Calculated properties

According to HSE06 ΔSCF on r²SCAN+rVV10 geometries, a Cl atom (bonded to Zr, and to Hf of the surface) of intact adsorbed ZrCl4 on fluorinated monoclinic HfO<sub>2</sub>(-111) with a surface F density of 18.3 × 10¹⁴ cm⁻² (adsorption density 0.76 nm⁻²) (remark: not checked against measurements; the surface is metastable, as it has a lower form; partly dissociated, with a bond stretched by over 18%) has a ΔBE(Cl 2p3/2) vs. Cl bonded to Zr in ZrCl<sub>4</sub>(g) of -1.20 eV.